Simulation summary

We ran r²SCAN+rVV10 on the reaction B-N-H* + BCl3 → B-N-BCl2* + HCl (next cycle's ligand exchange; following N-H* + BCl3 → N-BCl2* + HCl and then N-BCl2* + NH3 → N-BCl(NH2)* + HCl and then N-BCl(NH2)* + NH3 → N-B(NH2)2* + HCl; the grafted B is bonded to one NH of the surface) on (0001)-oriented beta-Si3N4 with surface concentrations of 6.0 NH2/nm2 and 6.0 NH/nm2 (1.50 nm² supercell) and found that its μ_after − μ_before for the surface in this step (per cell, outward component, without any gaseous product) is -0.51 e Å. When the etch step SF4(g) → F (on 1 Ga) + SF3 (on 1 Sb) (SF4 breaking its S-F bond) on bare GaSb(110) slab (1.58 nm² surface cell) is calculated with r²SCAN+rVV10, the shift in the cell's outward dipole moment in the adsorbed-product state, referenced to the surface before the step is -0.09 e Å. We ran r²SCAN+rVV10 on the reaction O-H* + SiH2I2 → O-SiH2I* + HI (first ligand exchange) on a-InGaZnO4 (6.9 OH/nm²) (1.16 nm² supercell) (remark: one patch of a glass that a learned potential made) and found that its μ_after − μ_before for the surface in this step (per cell, outward component, without any gaseous product) is -0.18 e Å. When the reaction CH3* + H* → CH4(g) (recombinative desorption) at facing atoms of two dimer rows (Si-CH3 and Si-H) on otherwise H-terminated Si(001)-(2×1) (2.36 nm² supercell) is calculated with r²SCAN+rVV10, the change in outward dipole moment per cell from the initial surface to the transition state is 0.02 e Å, the Hirshfeld charge at the TS geometry of the H atom taking part in the reaction is -0.02 e, the Hirshfeld charge at the TS geometry of the C atom taking part in the reaction is -0.12 e and the μ_after − μ_before for the surface in this step (per cell, outward component, without any gaseous product) is -0.13 e Å. We ran r²SCAN+rVV10 on the etch step *Ta + *OH + HCl(g) + H2O(g) → *Ta-Cl + H2O(g) + H2O(g) (HCl turning OH into H2O, with H2O as the proton's relay) on a-Ta2O5 (4.7 OH/nm²) (site Ta initially bonded to O at 1.90, 1.90, 1.90, 2.04, 2.09 and 2.10 Å, 1.27 nm² cell) (remark: one patch of a glass that a learned potential made; the saddle covers only a later part of the step; the surface is metastable, as it has a lower form) and found that its change in outward dipole moment per cell from the initial surface to the transition state is -0.49 e Å. We ran r²SCAN+rVV10 on the reaction O-SiHCl2* + H2O → O-SiHCl(OH)* + HCl (co-reactant's ligand exchange; following O-H* + SiHCl3 → O-SiHCl2* + HCl; the grafted Si is bonded to one O of the surface) on α-Al2O3(0001) hydroxylated to 15.3 bridging OH/nm² (1.37 nm² supercell) and found that its μ_after − μ_before for the surface in this step (per cell, outward component, without any gaseous product) is -0.08 e Å. We ran r²SCAN+rVV10 on the reaction O-SiHCl2* + OH → O-SiCl2* + H2O (hydrogen abstraction by a radical; following O-H* + SiHCl3 → O-SiHCl2* + HCl; the grafted Si is bonded to one O of the surface) on α-cristobalite SiO2(101) with 4.9 single silanols per nm² (1.63 nm² cell) and found that its μ_after − μ_before for the surface in this step (per cell, outward component, without any gaseous product) is -0.03 e Å. We ran r²SCAN+rVV10 on the etch step (*Ge)(*GeH)2Ge• + CH3Cl(g) → (*Ge)(*GeH)2GeCl + CH3(g) (the dangling bond taking Cl from CH3Cl) on Ge(110) with a single hydrogen atom chemisorbed on each first-layer germanium atom (1.36 nm² surface cell) and found that its change in outward dipole moment per cell from the initial surface to the transition state is 0.12 e Å, its charge q on the reacting Ge at the TS geometry by Hirshfeld partitioning is 0.06 e, its charge q on the reacting C at the TS geometry by Hirshfeld partitioning is -0.09 e, its charge q on the reacting Cl at the TS geometry by Hirshfeld partitioning is -0.08 e and its outward dipole difference per cell, μ_final − μ_initial, between the surfaces after and before the step, with any gaseous product desorbed is -0.15 e Å. When the etch step (*Ge)(*Si)(*SiF)GeF + F2(g) → (*Ge)(*SiF)GeF2 + *SiF (F2 breaking the Ge-Si back bond) on F-terminated Si0.5Ge0.5(100)-(2×1) with one F per dimer atom (bond cleavage at the Ge initially bound to F (1.75 Å), Si (2.40 Å), Si (2.47 Å) and Ge (2.44 Å), the broken bond being 2.40 Å long, 1.22 nm² cell) is calculated with r²SCAN+rVV10 (remark: one random arrangement of the alloy), the outward dipole difference per cell, μ_final − μ_initial, between the surfaces after and before the step, with any gaseous product desorbed is -0.10 e Å.